Computed values

compound & system & method & remark & result \\
\hline
regular As-As bond with added NH near the interface of Al2O3 on As-terminated GaAs(001) & 1.0 Å into the GaAs from its upper (001) interface with Al$_{2}$O$_{3}$, arsenic-terminated (interface 1) & TASK & one site in one model; a lower structure may be missing; the passivant doesn't stay bonded at the defect; includes a wider rearrangement of the stack; the same calculation in HSE06 missed its lab check & E$_{t}$ − E$_{v}$ (-1/-2), GaAs 0.06 eV \\
As on Ga's site near the interface of HfO2 on GaAs(110) & 1.1 Å into the GaAs from interface 2, the lower (110) face of GaAs against HfO2, at a site bonded to 3 As + 1 O & HSE06 hybrid DFT & one site in one model; a metastable level; this method missed its lab check & E$_{t}$ − E$_{v}$ (+2/+1), GaAs 0.26 eV; E$_{c}$ − E(+2/+1), GaAs 0.99 eV; Fermi level above the amorphous HfO$_{2}$ VBM at which charge states +2 and +1 have equal formation energy 3.37 eV; E$_{CBM}$(a-HfO$_{2}$) − ε(+2/+1) 2.18 eV \\
interstitial H atom near the interface of Al$_{0.25}$Ga$_{0.75}$As strained in-plane to GaAs(001) & 0.1 Å inside GaAs from interface 1, neighbours 1 As + 1 Ga (charge +1) and 1 Ga (charge -1) & r2SCAN meta-GGA & one site in one model; a metastable level in HSE06; the same calculation in HSE06 missed its lab check & E$_{t}$ − E$_{v}$ (0/-1), GaAs 0.24 eV \\
near-interface V_P, fully strained (pseudomorphic) In$_{0.5}$Ga$_{0.5}$P on GaAs(001) & distance into In$_{0.5}$Ga$_{0.5}$P from interface 1: 0.7 Å, first coordination shell of 3 Ga and 1 In & HISS & one site in one model; not converged with the cell's size; the same calculation in HSE06 missed its lab check & E$_{t}$ − E$_{v}$ (0/-1), GaAs 0.94 eV \\